DFT results

| formula | symmetry | case | method | remark | result |
|---|---|---|---|---|---|
| monoclinic BiGa3PSb | Cm, #8 | - | MACE-MPA-0 (machine-learned potential) | - | lowest zone-centre optic mode frequency (negative when imaginary) 51.09 cm-1 |
| Bi2BrCl4I | - | 2D sheet, biaxial strain ε∥ = +1.5% | DFT (PBE) | doubtful | IP 7.29 eV |
| Si2GeSn | P3m1 | +1.5% uniaxial strain along [11-20] | DFT (PBE) | - | unit-cell parameter a 4.120 Å; c-axis lattice parameter 6.788 Å; volumetric mass density 4.080 g/cc; mean nearest-neighbour (NN) spacing 2.489 Å; shortest center-to-vertex distance in the Sn coordination polyhedron 2.567 Å; longest Sn–neighbour distance in the first coordination sphere 2.630 Å |
| TaPtS4 | P2/m | at 0.5 GPa | DFT-LDA | - | mean atomic volume 18.2 A^3/atom |
| MgScAgTl | F-43m | - | PET-OMat-S (machine-learned potential) | - | mean atomic volume 21.0 A^3/atom |
| rhombohedral Al3Cu3O8V | R-3m, #166 | - | PBE+U | - | mean atomic volume 10.0 A^3/atom |
| Ge2COS | Cc | -0.75% biaxial strain in the (001) plane | MACE-MPA-0 (machine-learned potential) | - | mean atomic volume 17.5 A^3/atom |
| Sn2SiS4 | P21/c | - | r2SCAN meta-GGA | doubtful | hole effective mass (harmonic mean over directions) 1.148 mₑ |
| half-Heusler PdSnZr | - | - | DFT (PBEsol) | without LO-TO splitting | highest phonon wavenumber at q = 0 (without LO–TO splitting) 199 cm-1 |
| tetragonal PZT 50/50 | P4mm, #99 | at a pressure of 2.5 GPa | DFT (PBE) | - | calculated Eg 1.77 eV |
| rhombohedral Hf2N5W3 | R-3m, #166 | - | LAK | doubtful: it includes the strain energy of another functional's geometry | formation energy from the elements -0.49 eV atom⁻¹ |
| monoclinic Al2InN4Sc | Pm, #6 | (100)-plane biaxial strain: +1.5% | GW (G0W0 from PBE) | - | calculated smallest direct gap 3.145 eV |
| rhombohedral MgO2Zn | R-3m, #166 | [0001] axis strained uniaxially by -1% | r2SCAN meta-GGA | - | mean atomic volume 9.5 A^3/atom |
| Fe2PtPdNi4 | Pmmm | - | DFT (PBEsol) | - | unit-cell parameter a 3.611 Å; b 3.627 Å; c-axis lattice parameter 7.248 Å; volumetric mass density 11.33 g/cc; mean nearest-neighbour (NN) spacing 2.556 Å; shortest center-to-vertex distance in the Fe coordination polyhedron 2.553 Å |
| GeScInS4 | R3m | - | rVV10 | - | calculated smallest direct gap 0.999 eV |
| In2SeS | Pm | -2% uniaxial strain along [100] | PBE+D3(BJ) | - | mean atomic volume 27.5 A^3/atom |
| monoclinic STe3Zn4 | Cc, #9 | 42% unlike-species pairs, P1 ordering | Stillinger-Weber (force field) | - | mean atomic volume 26.1 A^3/atom |
| dhcp aluminum | P6_3/mmc, #194 | P63/mmc symmetry prior to optimization | DFT (PBE) | doubtful | average vF 13.03 10⁵ m/s |
| iron(II) bromide | - | 2D sheet, biaxial strain ε∥ = +2% | DFT (PBEsol) | - | work function Φ 5.19 eV |
| rhombohedral CGeHfSn | R3m, #160 | - | PET-OMAD-S (machine-learned potential) | without LO-TO splitting | highest phonon wavenumber at q = 0 (without LO–TO splitting) 687 cm-1 |
| monoclinic Ba2LaO6Ta | C2/m, #12 | (001)-plane biaxial strain: +1% | DFT (PBE) | - | calculated Eg 3.66 eV |
| hexagonal MoTe4W | P-6m2, #187 | - | GW (G0W0 from LDA) | - | calculated smallest direct gap 1.290 eV |
| Cu3Ni2 | P4/mmm | - | revTPSS | doubtful: it includes the strain energy of another functional's geometry | formation energy from the elements 0.06 eV atom⁻¹ |
| HfTiC2 | P4/mmm | - | DFT (PBEsol) | - | B0 255 GPa |